Al<sub>2</sub>BaGe<sub>2</sub> (I4/mmm, #139), (116) slab by DFT-r2SCAN => surface energy per unit area 0.69 J m-2